Calculated properties

r2SCAN meta-GGA gives Mg2CuZn (Cmcm) an interband ε2 (0.5 eV) of 73, an interband ε2 (0.75 eV) of 73, an interband ε2 (1 eV) of 88, an interband ε2 (1.25 eV) of 66, an interband ε2 (1.5 eV) of 48 and an interband ε2 (2 eV) of 17. r2SCAN+rVV10 predicts that K₃La₂ThS₆ (C2/m) has an interband ε2 (3 eV) of 0.11 and an interband ε2 (5 eV) of 5.8.